With TPSS, we obtain for AgCaTe2 (space group P4/mmm, no. 123) an average DOS within approximately ±0.2 eV of the Fermi level of 0.507 states/eV per atom and an average v_F of 5.137 10⁵ m/s.